Simulation summary

Q: What does r²SCAN give for CaBiRhO₆ (P3̄1c, #163)?
A: The volume per atom is 13.6 Å3/atom.